Simulation summary

trigonal Pt₂Al₃ (P-3m1), Pt excess of 0.2 at.%; PBEsol + transition-state theory with r2SCAN vibrations (remark: the same calculation in r2SCAN missed its lab check on diffusion in compounds; a lower path may exist); Ea of Pt net-transport diffusivity (not tracer) at 300 °C, ⊥ c 2.19 eV; log10 D of Pt (D in cm²/s, net transport, not tracer) at 100 °C, perpendicular to the c axis -33.0; log10 D of Pt (D in cm²/s, net transport, not tracer) at 300 °C, perpendicular to the c axis -22.7; log10 D of Pt (D in cm²/s, net transport, not tracer) at 400 °C, perpendicular to the c axis -19.8
cubic PtAl (P2₁3), ideal stoichiometry; r2SCAN + transition-state theory with r2SCAN vibrations (remark: this method missed its lab check on diffusion in compounds; a lower path may exist); Arrhenius activation energy of the Pt net-transport diffusion coefficient (not the tracer one) at 300 °C 3.96 eV; log10 of the mass-transport (non-tracer) diffusion coefficient of Pt in cm²/s at 100 °C -53.3; log10 of the mass-transport (non-tracer) diffusion coefficient of Pt in cm²/s at 300 °C -34.6; log10 of the mass-transport (non-tracer) diffusion coefficient of Pt in cm²/s at 400 °C -29.5; frequency factor D0 for net Pt transport (not the tracer value) 1 cm²/s; activation volume for net-transport (non-tracer) diffusion of Pt 1.01 atomic volumes
cubic PtAl₂ (Fm-3m), ideal stoichiometry; RPBE + transition-state theory with r2SCAN vibrations (remark: the same calculation in r2SCAN missed its lab check on diffusion in compounds; a lower path may exist); Arrhenius activation energy of the Pt net-transport diffusion coefficient (not the tracer one) at 300 °C 2.93 eV; log10 of the mass-transport (non-tracer) diffusion coefficient of Pt in cm²/s at 100 °C -41.2; log10 of the mass-transport (non-tracer) diffusion coefficient of Pt in cm²/s at 300 °C -27.4; log10 of the mass-transport (non-tracer) diffusion coefficient of Pt in cm²/s at 400 °C -23.5
tetragonal Pt₂Si (I4/mmm), Si excess of 0.2 at.%; RPBE + transition-state theory with r2SCAN vibrations (remark: the same calculation in r2SCAN missed its lab check on diffusion in compounds; a lower path may exist); Ea of Pt net-transport diffusivity (not tracer) at 300 °C, ⊥ c 0.63 eV; log10 D of Pt (D in cm²/s, net transport, not tracer) at 100 °C, perpendicular to the c axis -14.5; log10 D of Pt (D in cm²/s, net transport, not tracer) at 300 °C, perpendicular to the c axis -11.4; log10 D of Pt (D in cm²/s, net transport, not tracer) at 400 °C, perpendicular to the c axis -10.6